First-principles data

Within PBEsol + Kubo-Greenwood, randomly placed Fe atoms on Si sites in FeSi2 [P4/mmm] (6.2 per 100 lattice sites, or 9% of the Si sites, begun with parallel moments, atoms at rest, averaged over directions) (remark: not checked against measurements; the true value may be far higher, owing to localization; the host has few or slow carriers, so it may be off severalfold; functionals differ widely on it) is found to have a residual resistivity ρ_↑ of the spin channel parallel to the initial magnetic moments of 570 μΩ-cm and a ρ_0↓ (↓ = spin antiparallel to the starting moments) of 640 μΩ-cm.
CoAl (amorphous) (melt-quenched, begun with parallel moments, atoms at rest) was studied in r2SCAN + Kubo-Greenwood on PBEsol geometries (remark: the same calculation in PBEsol missed its lab check on glasses; this functional tends to overestimate metals' moments; a learned potential made the glass), where its residual resistivity of one spin channel alone (spin parallel to the starting moments) equals 270 μΩ cm and its residual resistivity of one spin channel alone (spin antiparallel to the starting moments) equals 660 μΩ cm.